First-principles data

compound  case  theory  remark  log10 k_ads→TS (k in s⁻¹) at 100 °C  log10 k_ads→TS (k in s⁻¹) at 200 °C  log10 k_ads→TS (k in s⁻¹) at 300 °C  log10 k_ads→TS (k in s⁻¹) at 400 °C
hydroxylated monoclinic HfO2(-111), with 2.3 terminal OH and 2.3 bridging OH per nm²  reaction O-H* + MoF6 → O-MoF5* + HF (first ligand exchange), 1.31 nm² cell  transition-state theory on ωB97M-V//r2SCAN+rVV10  r2SCAN+rVV10 missed its lab check on barriers; other bonds change too  1.8  4.3  5.9  7.0